First-principles data

According to r2SCAN+rVV10, Ni$_{2}$MnTe$_{3}$ (space group P6$_{3}$/mmc, no. 194) has a maximum local magnetic moment of 4.18 μB, a saturation magnetisation μ_0M_s of 0.00 T, a Fermi-level spin polarization magnitude of 0.00 % and an energy advantage of parallel spin alignment over the best alternative arrangement of -45 meV per magnetic atom.
At the r²SCAN level, GdNiGa3 (space group I4mm) shows a maximum local magnetic moment of 7.11 μB, a saturation magnetisation μ_0M_s of 0.00 T, a Fermi-level spin polarization magnitude of 0.00 % and an energy advantage of parallel spin alignment over the best alternative arrangement of -6 meV per magnetic atom.
According to r2SCAN+U, Li4Ni3Mn(PO4)4 (space group Pm) has a maximum local magnetic moment of 4.21 μB, a saturation magnetisation μ_0M_s of 0.12 T and an energy advantage of parallel spin alignment over the best alternative arrangement of -11 meV per magnetic atom.
According to r²SCAN, Ti$_{3}$InO (space group Pm$\bar{3}$m, no. 221) (remark: the magnetic order is undecided) has a maximum local magnetic moment of 0.62 μB, a saturation magnetisation μ_0M_s of 0.49 T, a Fermi-level spin polarization magnitude of 15 % and an energy advantage of parallel spin alignment over the best alternative arrangement of 4 meV per magnetic atom.
According to HSE, Ba$_{3}$V$_{2}$O$_{7}$ (space group I4/mmm, no. 139) has a maximum local magnetic moment of 0.75 μB, a saturation magnetisation μ_0M_s of 0.00 T and an energy advantage of parallel spin alignment over the best alternative arrangement of -44 meV per magnetic atom.
At the r2SCAN+rVV10 level, La$_{3}$ZnSi$_{2}$ (space group Pnma, no. 62) shows a maximum local magnetic moment of 0.18 μB, a saturation magnetisation μ_0M_s of 0.07 T and a Fermi-level spin polarization magnitude of 67 %.
According to r2SCAN+rVV10, Sr$_{2}$NbO$_{4}$ (space group I4/mmm, no. 139) has a maximum local magnetic moment of 0.31 μB, a saturation magnetisation μ_0M_s of 0.00 T, a Fermi-level spin polarization magnitude of 0.00 % and an energy advantage of parallel spin alignment over the best alternative arrangement of -8 meV per magnetic atom.
At the r2SCAN+U level, Ni$_{3}$(PO$_{4}$)$_{2}$ (space group Cmce, no. 64) (remark: the magnetic order is undecided) shows a maximum local magnetic moment of 1.72 μB, a saturation magnetisation μ_0M_s of 0.19 T and an energy advantage of parallel spin alignment over the best alternative arrangement of -3 meV per magnetic atom.
According to revTPSS, Mn$_{3}$Al$_{4}$ (space group Immm, no. 71) has a maximum local magnetic moment of 2.40 μB, a saturation magnetisation μ_0M_s of 0.00 T, a Fermi-level spin polarization magnitude of 0.00 % and an energy advantage of parallel spin alignment over the best alternative arrangement of -21 meV per magnetic atom.
At the r2SCAN+U level, Li$_{2}$CoTi$_{3}$(PO$_{4}$)$_{6}$ (space group R3, no. 146) (remark: the magnetic order is undecided) shows a maximum local magnetic moment of 3.08 μB, a saturation magnetisation μ_0M_s of 0.13 T, a Fermi-level spin polarization magnitude of 84 % and an energy advantage of parallel spin alignment over the best alternative arrangement of 2 meV per magnetic atom.
According to r2SCAN+rVV10, CrV2Te4 (space group Cm) has a maximum local magnetic moment of 3.32 μB, a saturation magnetisation μ_0M_s of 0.55 T, a Fermi-level spin polarization magnitude of 95 % and an energy advantage of parallel spin alignment over the best alternative arrangement of 17 meV per magnetic atom.
At the r²SCAN level, Tl$_{2}$Ir$_{2}$O$_{7}$ pyrochlore shows a maximum local magnetic moment of 0.45 μB, a saturation magnetisation μ_0M_s of 0.17 T, a Fermi-level spin polarization magnitude of 97 % and an energy advantage of parallel spin alignment over the best alternative arrangement of 8 meV per magnetic atom.
According to r²SCAN, epsilon-FeSi (space group P213) (remark: the magnetic order is undecided) has a maximum local magnetic moment of 1.50 μB, a saturation magnetisation μ_0M_s of 0.00 T, a Fermi-level spin polarization magnitude of 0.00 % and an energy advantage of parallel spin alignment over the best alternative arrangement of -1.9 meV per magnetic atom. Experiment gives FeSi (phase not stated) a saturation moment per atom of 0.1 μB (5 K, disordered alloy, per Fe atom, magnetisation measurements).
At the r²SCAN level, ScCrC$_{2}$ (space group Pmmn, no. 59) (remark: the magnetic order is undecided) shows a maximum local magnetic moment of 1.21 μB, a saturation magnetisation μ_0M_s of 0.31 T, a Fermi-level spin polarization magnitude of 3 % and an energy advantage of parallel spin alignment over the best alternative arrangement of 5 meV per magnetic atom.
At the r²SCAN level, Zr$_{2}$Fe$_{2}$Ni$_{5}$ (space group C2/m, no. 12) shows a maximum local magnetic moment of 2.65 μB, a saturation magnetisation μ_0M_s of 0.60 T, a Fermi-level spin polarization magnitude of 10 % and an energy advantage of parallel spin alignment over the best alternative arrangement of 14 meV per magnetic atom.
At the r²SCAN level, BaOsSi (space group P4/nmm) (remark: the magnetic order is undecided) shows a maximum local magnetic moment of 0.06 μB, a saturation magnetisation μ_0M_s of 0.01 T and a Fermi-level spin polarization magnitude of 19 %.
At the r2SCAN+rVV10 level, KBa$_{2}$O (space group Cmme, no. 67) (remark: the magnetic order is undecided) shows a maximum local magnetic moment of 0.04 μB, a saturation magnetisation μ_0M_s of 0.01 T and a Fermi-level spin polarization magnitude of 13 %.
At the r²SCAN level, La$_{5}$Pt$_{2}$ (space group C2/c, no. 15) (remark: the magnetic order is undecided) shows a maximum local magnetic moment of 0.05 μB, a saturation magnetisation μ_0M_s of 0.03 T and a Fermi-level spin polarization magnitude of 10 %.
According to r²SCAN, Gd$_{2}$Si$_{2}$O$_{7}$ (space group P2$_{1}$/c, no. 14) (remark: the magnetic order is undecided) has a maximum local magnetic moment of 6.88 μB, a saturation magnetisation μ_0M_s of 0.00 T and an energy advantage of parallel spin alignment over the best alternative arrangement of -1 meV per magnetic atom.
At the r²SCAN level, Hf$_{3}$FeCo$_{8}$ (space group R3m, no. 160) shows a maximum local magnetic moment of 3.13 μB, a saturation magnetisation μ_0M_s of 0.95 T, a Fermi-level spin polarization magnitude of 32 % and an energy advantage of parallel spin alignment over the best alternative arrangement of 30 meV per magnetic atom.
At the r²SCAN level, La$_{2}$NiN$_{3}$ (space group Immm, no. 71) shows a maximum local magnetic moment of 0.41 μB, a saturation magnetisation μ_0M_s of 0.13 T, a Fermi-level spin polarization magnitude of 82 % and an energy advantage of parallel spin alignment over the best alternative arrangement of 11 meV per magnetic atom.
According to r²SCAN, Cu$_{3}$RuO$_{6}$ (space group R$\bar{3}$, no. 148) has a maximum local magnetic moment of 1.20 μB, a saturation magnetisation μ_0M_s of 0.12 T, a Fermi-level spin polarization magnitude of 93 % and an energy advantage of parallel spin alignment over the best alternative arrangement of 33 meV per magnetic atom.
According to r²SCAN, Gd$_{3}$Si$_{2}$O$_{8}$Br (space group Ima2, no. 46) has a maximum local magnetic moment of 6.88 μB, a saturation magnetisation μ_0M_s of 0.00 T and an energy advantage of parallel spin alignment over the best alternative arrangement of -2 meV per magnetic atom.
At the r²SCAN level, NaTi$_{8}$O$_{13}$ (space group R$\bar{3}$, no. 148) shows a maximum local magnetic moment of 0.14 μB, a saturation magnetisation μ_0M_s of 0.05 T and a Fermi-level spin polarization magnitude of 69 %.
According to r²SCAN, Mn$_{2}$Fe$_{3}$Al$_{4}$ (space group I4/mmm, no. 139) has a maximum local magnetic moment of 2.91 μB, a saturation magnetisation μ_0M_s of 0.00 T, a Fermi-level spin polarization magnitude of 0.00 % and an energy advantage of parallel spin alignment over the best alternative arrangement of -92 meV per magnetic atom.
According to r²SCAN, GdMn$_{3}$V$_{4}$O$_{12}$ (space group Im$\bar{3}$, no. 204) (remark: the magnetic order is undecided) has a maximum local magnetic moment of 6.88 μB, a saturation magnetisation μ_0M_s of 0.74 T, a Fermi-level spin polarization magnitude of 100 % and an energy advantage of parallel spin alignment over the best alternative arrangement of -1 meV per magnetic atom.
At the r2SCAN+U level, BiMn$_{2}$O$_{6}$ (space group P$\bar{3}$1m, no. 162) shows a maximum local magnetic moment of 2.56 μB, a saturation magnetisation μ_0M_s of 0.00 T and an energy advantage of parallel spin alignment over the best alternative arrangement of -11 meV per magnetic atom.
At the r2SCAN+U level, Cu2Sc2O5 (space group Pna21) shows a maximum local magnetic moment of 0.67 μB, a saturation magnetisation μ_0M_s of 0.00 T and an energy advantage of parallel spin alignment over the best alternative arrangement of -1 meV per magnetic atom.
According to r²SCAN, A15 Nb$_{3}$Sn (remark: the magnetic order is undecided) has a maximum local magnetic moment of 0.10 μB, a saturation magnetisation μ_0M_s of 0.08 T, a Fermi-level spin polarization magnitude of 19 % and an energy advantage of parallel spin alignment over the best alternative arrangement of 2 meV per magnetic atom.
According to r²SCAN, CeZr$_{2}$Pb (space group Cmcm, no. 63) (remark: the magnetic order is undecided) has a maximum local magnetic moment of 1.14 μB, a saturation magnetisation μ_0M_s of 0.14 T and a Fermi-level spin polarization magnitude of 25 %.
At the r²SCAN level, RbMn$_{2}$S$_{4}$ (space group P2/m, no. 10) shows a maximum local magnetic moment of 3.35 μB, a saturation magnetisation μ_0M_s of 0.02 T, a Fermi-level spin polarization magnitude of 3 % and an energy advantage of parallel spin alignment over the best alternative arrangement of -32 meV per magnetic atom.
At the r²SCAN level, Lu6PtBi2 (space group P-62m) shows a maximum local magnetic moment of 0.27 μB, a saturation magnetisation μ_0M_s of 0.18 T, a Fermi-level spin polarization magnitude of 9 % and an energy advantage of parallel spin alignment over the best alternative arrangement of 4 meV per magnetic atom.